DFT results

1. NbRh₂Zn in I4/mmm, neutral Rh vacancy (VRh), 32-atom simulation cell: DFT-r2SCAN average outward displacement of the defect's nearest neighbors -0.030 Å, maximum displacement of a host atom from its unrelaxed position 0.062 Å
2. CrMnSb2O8 in Cmmm, (010) surface, 9.9 Å film: HSE12s (remark: not the ground state) maximum local spin moment 3.595 μ_B
3. A15 Mo3Sn in Pm-3n, Ir substituting for Sn, 1 in 8: DFT (LDA) density of states within about 0.4 eV of the Fermi energy 0.636 states/eV per atom
4. SnAt₂ in P6₃mc: DFT-PBEsol conduction-band effective mass 0.18 m_e
5. HfSn₂GeO₈ in Cmmm, (010)-oriented surface, 10.0 Å slab: LAK EA 5.49 eV
6. In₂Te in Cmcm, (010)-oriented surface, 19.4 Å slab: DFT-HSE06 calculated bandgap 0.00 eV
7. ScOsGe in P6̄2m, (101̄0)-oriented surface, 6.0 Å slab: SevenNet-l3i5 (machine-learned potential) surface energy σ 1.59 J/m2
8. CaCrO₃, (001) film, ~8 Å thick, outermost O replaced by Se: DFT-PBEsol work function Φ 4.94 eV